Computed values

| compound | space group | system | method | remark | result | expt. |
|---|---|---|---|---|---|---|
| NiPtBa$_2$S$_6$ | Fm$\bar{3}$m | at a pressure of 3 GPa | HSE06 | - | density of states within about 0.2 eV of the Fermi energy 0.641 states/eV per atom | - |
| gamma-MnS | P6$_3$mc | - | PBEsol | not the ground state | density of states within about 0.2 eV of the Fermi energy 0.477 states/eV per atom; avg. Fermi velocity v$_F$ 1.772 10⁵ m/s; electron spin polarization in an energy window around E$_F$ -48.92 %; largest local spin magnetic moment μ$_{spin}$ 4.280 Bohr magnetons; MCA energy (positive for easy-axis anisotropy) -0.009 meV per atom; K$_{MCA}$ (> 0 for an easy axis) -0.067 MJ/m³ | ordered moment 5 μB (wurtzite, for Mn) |
| Zn$_3$CdSe$_2$Te$_2$ | R3m | - | r²SCAN | - | density of states within about 0.2 eV of the Fermi energy 0.274 states/eV per atom | - |
| ZnPt$_3$V$_2$ | P4/mmm | - | rev-vdW-DF2 | - | density of states within about 0.2 eV of the Fermi energy 0.618 states/eV per atom | - |
| AgTi$_2$ | I4/mmm | uniaxial strain ∥ [100]: -0.75% | r²SCAN | - | density of states within about 0.2 eV of the Fermi energy 0.629 states/eV per atom; avg. Fermi velocity v$_F$ 3.548 10⁵ m/s; strain energy 0.529 meV per atom; uniaxial tensile stress (negative in compression) -0.818 GPa | - |
| Cu$_2$Gd | Imma | +3% biaxial strain parallel to (001), zero out-of-plane strain | HSE06 | - | density of states within about 0.2 eV of the Fermi energy 0.552 states/eV per atom; electron spin polarization in an energy window around E$_F$ 9.61 %; largest local spin magnetic moment μ$_{spin}$ 7.196 Bohr magnetons | - |
| Rh2CoAl3 | Cmmm | - | r²SCAN | - | density of states within about 0.2 eV of the Fermi energy 0.323 states/eV per atom | - |
| RuMo$_2$Ti$_2$ | I4/mmm | uniaxial strain ∥ [100]: +2.4%, transverse dimensions constant | PBEsol | - | density of states within about 0.2 eV of the Fermi energy 0.500 states/eV per atom; strain energy 9.984 meV per atom; uniaxial tensile stress (negative in compression) 9.461 GPa | - |